DFT results

With PBEsol, Reuss's bound at 300 K, we obtain for TmCd₃ [Cmcm] a PBEsol-calculated K_Reuss at 300 K of 64 GPa.
Calculations on Ba2OTe [P4/nmm] with DFT (r2SCAN) (remark: without LO-TO splitting) yield a highest phonon wavenumber at q = 0 (without LO–TO splitting) of 373 1/cm.
With DFT (r2SCAN), we obtain for PbGa₂S₄ [I-4] a cell volume per atom of 24 Å^3/atom.
With r²SCAN+rVV10, we obtain for ZnSbBr4 [P-42c] a lowest of the three principal plasma energies of 0.25 eV, a flat-surface absorptance averaged over the solar spectrum of 68 %, a Q_LSP (−ε′/ε″) at 633 nm of 0.00 and a reflectance at 633 nm of 31 %.
Calculations on lithium niobate-type MgTiO₃ (temperature: 300) with Boltzmann equation in PET-MAD, on a structure that the potential relaxed and DFT didn't yield a relative weight of the Wigner coherence term in κ_lat at 300 K (BTE with an ML interatomic potential) of 5 %, a relative weight of the four-phonon channel in the scattering of phonons that carry heat, from MLIP-based Boltzmann transport at 300 K of 4 % and a cutoff MFP giving half of the total lattice thermal conductivity at 300 K by the BTE with a machine-learned force field of 25.8 nm.
With DFT (r2SCAN), we obtain for Li₂Fe₃NiSi₂ [P-4m2] a mass per unit volume of 5.63 g/cm3 and a cohesive energy (E_coh) of 4.06 eV atom⁻¹.
Calculations on LiCePd₆ [Fm-3m] with DFT (r2SCAN) yield a mass per unit volume of 10.16 g/cm3, an energy above the lowest-energy combination of other phases of 1 meV atom⁻¹, a cohesive energy (E_coh) of 4.33 eV atom⁻¹ and a density of states at the Fermi level of 0.49 per eV per atom.
Calculations on MgGa₂O₄ [R-3m] with hybrid DFT (HSE06) yield a net spin moment of 0.0 μB per atom.
Calculations on ordered Sr₀.₅Ca₀.₅Be₂Si₂ [P2/m] (without spin polarization) with DFT (r2SCAN) yield a cell volume per atom of 16 Å^3/atom.
Calculations on Nb₄NiSn₂Si [I4/mcm] with DFT (r2SCAN) yield a mass per unit volume of 8.42 g/cm3, an energy above the lowest-energy combination of other phases of 20 meV atom⁻¹, a cohesive energy (E_coh) of 5.60 eV atom⁻¹ and a density of states at the Fermi level of 0.40 per eV per atom.
With DFT (r2SCAN), we obtain for LaIrP [P2₁3] an E_f of -1.4 eV atom⁻¹.
Calculations on K2Sn2O3 [I213] with r²SCAN+rVV10 yield an electron density-of-states effective mass of 2.46 m_e, a lightest principal electron mass of 0.91 m_e, an effective electron mass mn* in the direction of largest mass of 0.91 m_e, an energy of the next band above the CBM at the same k-point, relative to the CBM of 0.22 eV, a m*_DOS,h of 0.24 m_e and a lowest hole effective mass in any crystal direction of 0.25 m_e.